YNiAl$_2$ (Cmcm)
functional: r2SCAN meta-GGA
average frequency weighted by the Y partial VDOS: 139 1/cm
average frequency weighted by the Ni partial VDOS: 186 1/cm
average frequency weighted by the Al partial VDOS: 268 1/cm

ordered PtSe$_{0.25}$S$_{0.75}$ (P-4m2)
functional: r2SCAN meta-GGA
mean LO phonon frequency ω$_{LO}$: 14 meV

KGe3As3 (Pnma)
functional: r2SCAN+rVV10
remark: without LO-TO splitting
highest Γ-point phonon frequency: 295 1/cm

MgZn$_2$Se$_3$ (Cc), hole transport
functional: r2SCAN+SOC
Seebeck coefficient at room temperature and a carrier concentration of 1e+18 cm⁻³: 531 uV/K
Seebeck coefficient at room temperature and a carrier concentration of 1e+19 cm⁻³: 335 uV/K
Seebeck coefficient at room temperature and a carrier concentration of 1e+20 cm⁻³: 156 uV/K
Seebeck coefficient at room temperature and a carrier concentration of 1e+21 cm⁻³: 54 uV/K

BaCuMgF$_7$ (P2$_1$/c), at 600 K
functional: r2SCAN meta-GGA
lattice thermal conductivity (κ$_l$) along [100]: 1.3 W/mK
κ$_L$,b: 1.5 W/mK
κ$_{ph}$ ∥ c: 1.5 W/mK

Sm$_3$GaO$_6$ (Cmc2$_1$), at 600 K
functional: r2SCAN meta-GGA
phonon frequency below which 50% of the heat is carried: 52 1/cm
phonon frequency below which 90% of the heat is carried: 146 1/cm

F6Rb2Th (P-62m)
functional: r2SCAN meta-GGA
Kurtz–Perry effective second-harmonic generation coefficient d$_{KP}$: 0.32 pm/V
largest second-harmonic generation d coefficient for all-parallel polarisations: 0.46 pm/V
Miller's delta: 0.150 pm/V

Ca$_3$Fe$_3$SbSi$_2$O$_{14}$ (P321)
functional: r2SCAN+U
remark: has imaginary modes; without LO-TO splitting
highest Γ-point phonon frequency: 983 1/cm

Fe$_3$Ga$_4$ (C2/m), at 300 K
functional: r2SCAN meta-GGA
phonon frequency below which 50% of the heat is carried: 45 1/cm
phonon frequency below which 90% of the heat is carried: 163 1/cm

YAgSe$_2$ (P2$_1$2$_1$2$_1$), at 300 K
functional: r2SCAN meta-GGA
lattice thermal conductivity along the a axis within a single 100 nm grain: 0.70 W/mK
intragrain lattice thermal conductivity along b for a grain size of 100 nm: 0.64 W/mK
single-grain lattice thermal conductivity κ$_l$ (c axis, 100 nm grain): 0.78 W/mK

β-NaFeO2-type MgSnN$_2$
functional: r2SCAN meta-GGA
Fröhlich-model mass m* of valence-band holes: 1.3 m0
electron effective mass in the Fröhlich model: 0.19 m0

Ag$_2$AsPSe$_4$ (P1)
functional: r2SCAN meta-GGA
remark: signs depend on the cell's orientation
d22 coefficient for second-harmonic generation: 48.9 pm/V
d14 coefficient for second-harmonic generation: 37.1 pm/V
d11 coefficient for second-harmonic generation: 35.5 pm/V
d31 coefficient for second-harmonic generation: -28.9 pm/V
d33 coefficient for second-harmonic generation: 23.6 pm/V
d13 coefficient for second-harmonic generation: 22.3 pm/V